crystal, symmetry, case, functional, calculated smallest direct gap [eV]
Cd5S2Se2Te, I-4m2, at 1 GPa, DFT (PBE), 0.567
Sn9Pb3O16, C222, -, PBE0, 1.790
BaZrO2Se, P4/mmm, -, DFT (PBEsol), 1.911
ZrCl4, P2/c, -2% uniaxial strain along [100], HSE06@PBE, 5.230
CaGa4O7, C2/c, -, HSE06@PBE, 4.179
In2AlGaO6, R3, "+2.4% biaxial strain in the (0001) plane, other dimensions held", DFT (PBEsol), 1.903
InAlB2N4, P3m1, -, r2SCAN meta-GGA, 1.259
MgZnSn2O6, R3, -, HSE06 hybrid DFT, 3.876